Within HSEsol, white tin (tin) ((100) in-plane biaxial strain of +2.4%, no out-of-plane cell relaxation) is found to have an average DOS within approximately ±0.2 eV of the Fermi level of 0.440 states/eV per atom and an average Fermi velocity of 13.74 10⁵ m/s.
CuInLa2 [Fm-3m] (in the unit cell of La2AgCu) was studied in r2SCAN+SOC, where its average DOS within approximately ±0.2 eV of the Fermi level equals 0.973 states/eV per atom and its average Fermi velocity equals 2.707 10⁵ m/s.
Within r2SCAN meta-GGA, SnV4B2Se [P-6m2] (in the unit cell of V4SnC2Se) is found to have an average DOS within approximately ±0.2 eV of the Fermi level of 0.549 states/eV per atom.
Within sX-LDA, Ga2AgZr [P4/mmm] (+3% (001) biaxial strain) is found to have an average DOS within approximately ±0.2 eV of the Fermi level of 0.310 states/eV per atom and an average Fermi velocity of 7.446 10⁵ m/s.
Within HISS, Pd2Hf [P6/mmm] is found to have an average DOS within approximately ±0.2 eV of the Fermi level of 0.673 states/eV per atom and an average Fermi velocity of 5.765 10⁵ m/s.
MoHf5 [Cmmm] (in the unit cell of Ta5Mo) was studied in BEEF-vdW, where its average DOS within approximately ±0.2 eV of the Fermi level equals 1.173 states/eV per atom.
RuFeMn2 [Pmm2] (under 4 GPa) was studied in rev-vdW-DF2, where its average DOS within approximately ±0.2 eV of the Fermi level equals 1.153 states/eV per atom and its average Fermi velocity equals 3.261 10⁵ m/s.
Hf2Ge [I4/mcm] (under uniaxial strain of +0.5% in the [110] direction) was studied in OFR2, where its average DOS within approximately ±0.2 eV of the Fermi level equals 0.358 states/eV per atom, its strain energy equals 0.330 meV per atom and its σ_uniaxial (tensile > 0) equals 1.091 GPa.
Within DFT (PBEsol), TaGe [I41md] is found to have an average DOS within approximately ±0.2 eV of the Fermi level of 0.864 states/eV per atom and an average Fermi velocity of 2.308 10⁵ m/s.
Sn2AlCuO6 [R3] was studied in DFT-LDA, where its average DOS within approximately ±0.2 eV of the Fermi level equals 0.717 states/eV per atom.
Within r2SCAN meta-GGA, CdAu [R-3m] (in the unit cell of AuAg) is found to have an average DOS within approximately ±0.2 eV of the Fermi level of 0.276 states/eV per atom and an average Fermi velocity of 12.69 10⁵ m/s.
Cu2BaAs2 [P4/nmm] (in the unit cell of BaCu2Sb2) was studied in OFR2, where its average DOS within approximately ±0.2 eV of the Fermi level equals 0.430 states/eV per atom.
AgY2Mg [Fm-3m] was studied in r2SCAN meta-GGA, where its average DOS within approximately ±0.2 eV of the Fermi level equals 0.943 states/eV per atom, its average Fermi velocity equals 3.367 10⁵ m/s, its isotropically averaged Drude plasma energy equals 3.929 eV and its direction-averaged ρλ equals 13.17 10⁻¹⁶ Ω m².
SnInAu2 [I-4m2] was studied in TM, where its average DOS within approximately ±0.2 eV of the Fermi level equals 0.361 states/eV per atom and its average Fermi velocity equals 10.37 10⁵ m/s.
Hf3TiCN3 [Pm-3m] (on the lattice of Hf3ZrCN3) was studied in OFR2, where its average DOS within approximately ±0.2 eV of the Fermi level equals 0.382 states/eV per atom.
Within PBEsol+SOC, In2ZrY [Fm-3m] is found to have an average DOS within approximately ±0.2 eV of the Fermi level of 1.250 states/eV per atom.
NiFePt2Ca4N2 [I4/mmm] (+0.8% (001) biaxial strain) was studied in r2SCAN meta-GGA, where its average DOS within approximately ±0.2 eV of the Fermi level equals 0.250 states/eV per atom, its spin polarization near the Fermi level equals 59.22 %, its highest spin magnetic moment among all atomic sites equals 2.212 Bohr magnetons, its strain energy equals 1.158 meV per atom and its mean biaxial stress (tension positive) equals 1.303 GPa.
Within DFT (PBEsol), Si3Ni2 [I4/mmm] is found to have an average DOS within approximately ±0.2 eV of the Fermi level of 0.399 states/eV per atom, a Hill shear modulus of 59.67 GPa, an isotropic Young's modulus in the Voigt–Reuss–Hill (VRH) scheme of 159.0 GPa, a Poisson's ratio (Voigt–Reuss–Hill average) of 0.333, a polycrystalline longitudinal sound velocity of 6.508 km/s and a transverse acoustic velocity v_T in polycrystalline form of 3.259 km/s.
Within TM, Rh3Pt [I4/mmm] is found to have an average DOS within approximately ±0.2 eV of the Fermi level of 1.476 states/eV per atom and an average Fermi velocity of 4.224 10⁵ m/s.
Within r2SCAN meta-GGA, Au3RhTa4 [I4/mmm] is found to have an average DOS within approximately ±0.2 eV of the Fermi level of 0.551 states/eV per atom.
zirconium monogermanide (ZrGe) [P63/mmc] was studied in DFT (PBEsol), where its average DOS within approximately ±0.2 eV of the Fermi level equals 0.161 states/eV per atom, its average Fermi velocity equals 5.239 10⁵ m/s, its isotropically averaged Drude plasma energy equals 2.707 eV, its free-carrier plasma energy in the ab plane equals 2.449 eV, its bare c-axis plasma frequency ω_p,c equals 3.160 eV and its direction-averaged ρλ equals 43.41 10⁻¹⁶ Ω m².
Ga2La [I41/amd] was studied in HSE06 hybrid DFT, where its average DOS within approximately ±0.2 eV of the Fermi level equals 0.502 states/eV per atom.
CuCa2N2 [I4/mmm] was studied in WC, where its average DOS within approximately ±0.2 eV of the Fermi level equals 0.684 states/eV per atom.
ZnPd2Sc3 [P4/mmm] was studied in r2SCAN meta-GGA, where its average DOS within approximately ±0.2 eV of the Fermi level equals 0.562 states/eV per atom.
Within AM05, AlRu3Nb4 [P4/mmm] is found to have an average DOS within approximately ±0.2 eV of the Fermi level of 1.084 states/eV per atom.
Within DFT (PBEsol), Ti4W [C2/m] (in the unit cell of WMo4) is found to have an average DOS within approximately ±0.2 eV of the Fermi level of 1.325 states/eV per atom.
WTi2Al [P42/mmc] (on the lattice of WMo2Al) was studied in r2SCAN+SOC, where its average DOS within approximately ±0.2 eV of the Fermi level equals 1.219 states/eV per atom.
Ti3Ir2CoAl3 [P-62m] was studied in HSE06 hybrid DFT, where its average DOS within approximately ±0.2 eV of the Fermi level equals 0.348 states/eV per atom, its spin polarization near the Fermi level equals 14.19 % and its highest spin magnetic moment among all atomic sites equals 1.081 Bohr magnetons.
Within DFT (PBEsol), Al5Ag3 [Pmm2] is found to have an average DOS within approximately ±0.2 eV of the Fermi level of 0.299 states/eV per atom.
Within BEEF-vdW, AlPdLa [P-6m2] is found to have an average DOS within approximately ±0.2 eV of the Fermi level of 0.881 states/eV per atom and an average Fermi velocity of 4.091 10⁵ m/s.
ScCoAl5 [P4/mmm] was studied in r2SCAN meta-GGA, where its average DOS within approximately ±0.2 eV of the Fermi level equals 0.296 states/eV per atom.
Within r2SCAN+SOC, In2Pt2CdMg [P-4m2] (+2% (001) biaxial strain) is found to have an average DOS within approximately ±0.2 eV of the Fermi level of 0.419 states/eV per atom.